Computed values

Crystal  Space group  Method  Result
Bi2GeTe4  R-3m, rhombohedral  G0W0@HSE06 with spin-orbit coupling  signed inversion gap at the G0W0 level (negative when bands are inverted) 0.18 eV; class margin from G₀W₀ quasiparticle energies 0.18 eV
zinc-blende GaBi  -  G0W0@HSE06 with spin-orbit coupling  signed inversion gap at the G0W0 level (negative when bands are inverted) -1.86 eV; class margin from G₀W₀ quasiparticle energies 1.86 eV; lasting inversion energy from one-shot GW -1.86 eV